| compound | symmetry | case | functional | remark | result |
|---|---|---|---|---|---|
| Cs2PdI2Cl4 | I4/mmm | neutral vacant Cs site (Va_{Cs}), 36-atom supercell, elemental reference states | mBEEF | doubtful: it includes the strain energy of another functional's geometry | ΔEf 4.99 eV |
| ZrS | P4/nmm | (100) surface, 5.4 Å film | PBEsol | doubtful: the cell's symmetry or starting geometry may have kept it from a lower structure | density of states N(E) averaged over approximately EF ± 0.2 eV 0.985 states/eV per atom |
| MnFeRh4Al2 | P4/mmm | Co substituting for Mn, 1 in 4 | r²SCAN | - | length of lattice vector a 4.227 Å; unit-cell edge length c 5.979 Å; mean dopant-site bond length (CN = 8) 2.592 Å; volume change per atom -0.563 % |
| CaZnGe2N4 | I-4 | - | PBEsol | - | average volume per atom 12.4 Å^3/atom |